DFT results

Crystal	System	Functional	Remark	Isotope shift of the harmonic wavenumber (³⁰Si in place of ²⁸Si at the defect's Si) [cm-1]
α-gallium(III) nitride	Ga-site Si adjacent to Ga-site Be, charge 0, Cs symmetry, local vibrational mode: the 4th highest of 9, in a phonon gap	DFT-r2SCAN	its lab check passed, but had no case like this	-0.9